grain boundary diffusion of Re along the Σ5 (210)[001] symmetric tilt grain boundary in fcc Rh | RPBE (remark: the same calculation in r2SCAN missed its lab check) | migration barrier of the pair of substitutional Re and a vacancy on Rh sites (along [001]) 1.50 eV | migration barrier of the pair of substitutional Re and a vacancy on Rh sites (along [1-20]) 1.51 eV | migration barrier of the Re interstitial or interstitialcy (along [001]) 0.96 eV | migration barrier of the Re interstitial or interstitialcy (along [1-20]) 1.29 eV